DFT results

crystal  symmetry  theory  conduction-band effective mass [m₀]
trigonal CaI₂ (calcium iodide)  P-3m1, #164  DFT (r2SCAN)  0.77